iron arsenide (Fe5As4) (space group Imm2) by DFT (r2SCAN) -> computed band gap 0.00 eV
yttrium palladium zinc silicide (Y3PdZn3Si2) (space group P31m), neutral Si monovacancy (VSi), 27-atom supercell, referenced to the pure elements by DFT (r2SCAN) -> formation energy 2.25 eV
palladium silver telluride (Pd5Ag2Te) (space group I4mm) by HISS -> density of states within about 0.4 eV of the Fermi level 0.252 states/eV per atom
ruthenium oxide (RuO2) (space group P4_2/mnm), H replacing O (HO), 1 out of 16 by DFT (r2SCAN) -> substitution energy 2.63 eV
Sc2SeS (space group P63/mmc), (11-20) surface, 7.3 Å film by DFT-PBEsol -> surface energy 1.20 J/m²
Ti-Au-Al compound TiAuAl (space group F-43m), Hg replacing Al (HgAl), 1 out of 8 by BLYP (remark: doubtful: it includes the strain energy of another functional's geometry) -> substitution energy 1.59 eV
Ca-Ir-In compound Ca2Ir2In (space group P4/mbm), (100) surface plane, t_film = 10.3 Å by hybrid DFT (HSE06) -> work function 2.87 eV
Y-Rh-Cu compound Y6Rh5Cu (space group Cmmm), (010) surface plane, t_film = 7.2 Å by DFT (LDA) (remark: doubtful: it includes the strain energy of another functional's geometry) -> surface energy 1.65 J/m²
Ca2MgZn4Al3 (space group C222), Ni substituting for Al (5-fold site), 1 in 9 by DFT-PBEsol -> lattice constant a 5.931 Å, lattice constant b 5.947 Å, lattice constant c 11.03 Å, mean distance from the doped site to its 5 nearest neighbours 2.399 Å, change in volume per atom -1.063 %
yttrium platinum palladium boride (Y2Pt2Pd4B) (space group I4/mmm) by hybrid DFT (HSE06) -> density of states within about 0.4 eV of the Fermi level 0.293 states/eV per atom
zirconium titanium telluride (Zr2TiTe6), neutral Zr-on-Te antisite defect (ZrTe) (next to 2 Ti and 1 Zr) in a sheet, supercell of 27 atoms by HSE03 -> density of states within about 0.4 eV of the Fermi level 0.413 states/eV per atom
Ti3Mo2, (0001) film, about 9 Å thick ({111} on the underlying cubic axes), with V for the outermost Ti by PBEsol+SOC -> magnetic moment 0.21 μB per atom